First-principles data

an isolated pair of neutral Ru and Bi atoms, lowest electronic state found, positive if the Bi end is positive
functional: scalar-relativistic r2SCAN
dipole at 1.5 Å internuclear separation: 1.07 D
dipole at 1.6 Å internuclear separation: 0.42 D
dipole at 1.8 Å internuclear separation: -0.01 D
dipole at 2 Å internuclear separation: -0.10 D
dipole at 2.2 Å internuclear separation: -0.26 D
dipole at 2.4 Å internuclear separation: -0.54 D

initially bare Al(100), after adsorbing 18.9 O per nm², reaction 1/2 O2(g) → O(surface), 1.27 nm² cell
functional: r2SCAN+rVV10
remark: this method missed its lab check; a rebuilt layer, which a real surface needn't reach
mean energy change of the reaction on going from zero to this coverage: -5.16 eV
mean ΔE_rxn from 12.6 nm⁻² up to this coverage: -5.32 eV

gas-phase dissociative electron attachment e⁻ + MoCl4(NEt2) → MoCl4⁻ + NEt2
functional: ωB97M-V//ωB97X-D3(BJ)
remark: not checked against measurements
thermodynamic energy threshold E_thr at 0 K: -1.17 eV

gas-phase reaction SnH3(NHtBu) → SnH3(NH2) + Me2C=CH2
functional: transition-state theory on PBE0-D3(BJ)
remark: not checked against measurements
log10[k∞(200 °C)/s⁻¹]: -15.5
log10[k∞(300 °C)/s⁻¹]: -10.4
log10[k∞(400 °C)/s⁻¹]: -6.9

wurtzite GaN with Sc on 16.7% of the cation sites, (0001) film at -2% biaxial strain, one quasi-random Ga40Sc8N48 cell, uniform polarization reversal through the layered hexagonal structure
functional: HSE06 on r2SCAN+rVV10 geometries
remark: not checked against measurements
energy barrier to polarisation reversal, ΔEb: 560.3 meV per formula unit

crystalline Si(001) with a nitrided SiO2 overlayer, Si atom (bonded to 1 F at 1.66 Å, 1 N at 1.73 Å and 2 Si at 2.33 to 2.37 Å; bonded to the added F; 1.3 Å into the Si from the interface) at a regular Si-Si bond with added 2 F (charge 0; 1.3 Å into the Si from the interface) in a stack
functional: HSE06 ΔSCF
remark: atoms' shifts narrowly missed their lab check; one small model of the interface; the frozen core made Si's shifts 12% too large in test molecules
Si 2p binding energy minus its mean over interior atoms of the silicon without the defect: 1.89 eV

gaseous GaMe(NSi2H6), name: (disilylamido)(methyl)gallium
functional: ωB97M-V//ωB97X-D3(BJ)
remark: not checked against measurements
adiabatic electron affinity (AEA): 1.86 eV

a-Ga-Zn-O (cation ratio Ga:Zn = 5:1), Zn atom (bonded to 4 O at 1.91 to 2.04 Å), defect-free quenched configuration #1
functional: r2SCAN
remark: such values missed their lab check; a learned potential made the glass
QCC C_Q for Zn-67: 16.5 MHz
asymmetry ηQ of the quadrupole coupling tensor: 0.51